Calculated properties

Fe5Ge [P-3m1], +0.5% biaxial strain in the (11-20) plane / GGA-PBEsol / relative change in the (11-20) interplanar spacing: -0.342 %
ordered In0.8Al0.2P0.8As0.2 [R3m], (11-20) plane strained biaxially by -2% / HSE / relative change in the (11-20) interplanar spacing: 1.445 %
Zr3Pt2NiGe3 [P3m1], (11-20) plane strained biaxially by -1% / HSE / relative change in the (11-20) interplanar spacing: 0.800 %
wurtzite GaAs, (11-20) plane strained biaxially by +1.5% / HSE / relative change in the (11-20) interplanar spacing: -0.698 %
AlSiSb [P3m1], (11-20) plane strained biaxially by -3% / r²SCAN / relative change in the (11-20) interplanar spacing: 2.063 %
Ir2Ni [P-3m1], (11-20) plane strained biaxially by +0.75% / r²SCAN / relative change in the (11-20) interplanar spacing: -0.453 %
anti-La2O3-type Mg3N2, (11-20) plane strained biaxially by -3% / HSE / relative change in the (11-20) interplanar spacing: 2.229 %
RbY2TlSe4 [P-6m2], (11-20) plane strained biaxially by +1% / HSE / relative change in the (11-20) interplanar spacing: -0.622 %
SrRu2O6 [P-31m], (11-20) plane strained biaxially by +0.75% / r²SCAN / relative change in the (11-20) interplanar spacing: -0.706 %
K2BaMnV2O8 [P-3m1], (11-20) plane strained biaxially by +2% / r²SCAN / relative change in the (11-20) interplanar spacing: -1.332 %
Ti4InN2S [P-6m2], +1.2% biaxial strain in the (11-20) plane / r²SCAN / relative change in the (11-20) interplanar spacing: -0.728 %
NiAs-type PtSn, (11-20) plane strained biaxially by +1.5% / r²SCAN / relative change in the (11-20) interplanar spacing: -1.794 %
InGaZnO4 [R3m], (11-20) plane strained biaxially by -3% / r²SCAN / relative change in the (11-20) interplanar spacing: 3.474 %
hexagonal WO3 [P6/mmm], (11-20) plane strained biaxially by -1% / HSE / relative change in the (11-20) interplanar spacing: 0.335 %
NiAgPd2In2 [P3m1], -2% biaxial strain in the (11-20) plane / r²SCAN / relative change in the (11-20) interplanar spacing: 1.881 %
TiSn3S8 [R-3m], (11-20) plane strained biaxially by +1% / r²SCAN / relative change in the (11-20) interplanar spacing: -0.534 %
La3TiAl2O9 [P-3m1], (11-20) plane strained biaxially by -3% / r²SCAN / relative change in the (11-20) interplanar spacing: 2.562 %
ordered Zr0.5Ti0.5PdSi [R3m], (11-20) plane strained biaxially by +2.4% / HSE / relative change in the (11-20) interplanar spacing: -2.004 %
GaBP2 [P3m1], -1.6% biaxial strain in the (11-20) plane / r²SCAN / relative change in the (11-20) interplanar spacing: 0.709 %
V3NbAl2N2 [P3m1], (11-20) plane strained biaxially by -3% / r²SCAN / relative change in the (11-20) interplanar spacing: 2.395 %
Mg5HgS4Se2 [P3m1], (11-20) plane strained biaxially by -1.5% / HSE / relative change in the (11-20) interplanar spacing: 1.633 %
NaPuCO5 [P63/mmc], +2.4% biaxial strain in the (11-20) plane / GGA-PBEsol / relative change in the (11-20) interplanar spacing: -1.034 %
CsPdO6Br [P312], (11-20) plane strained biaxially by +2.25% / HSE / relative change in the (11-20) interplanar spacing: -1.178 %
hexagonal La2O3 [P-3m1], -1% biaxial strain in the (11-20) plane / GGA-PBEsol / relative change in the (11-20) interplanar spacing: 1.023 %
BaAgBi [P63/mmc], (11-20) plane strained biaxially by -1.5% / GGA-PBEsol / relative change in the (11-20) interplanar spacing: 0.965 %
Pr2O2S [P-3m1], (11-20) plane strained biaxially by +1% / GGA-PBEsol / relative change in the (11-20) interplanar spacing: -0.761 %
Ga2Al4AsBi5 [P3m1], (11-20) plane strained biaxially by +1% / GGA-PBEsol / relative change in the (11-20) interplanar spacing: -0.742 %
Na2AgTlF6 [R3], -1% biaxial strain in the (11-20) plane / HSE / relative change in the (11-20) interplanar spacing: 1.043 %
In2Al5P6As [R3m], (11-20) plane strained biaxially by +0.75% / HSE / relative change in the (11-20) interplanar spacing: -0.459 %
1T-TiTe2 [P-3m1], -2% biaxial strain in the (11-20) plane / r²SCAN+D3(BJ) / relative change in the (11-20) interplanar spacing: 0.920 %
MgHg3Se3Te [P3m1], -3% biaxial strain in the (11-20) plane / r²SCAN / relative change in the (11-20) interplanar spacing: 3.599 %
GeSi7C2 [R3m], -0.5% biaxial strain in the (11-20) plane / r²SCAN / relative change in the (11-20) interplanar spacing: 0.279 %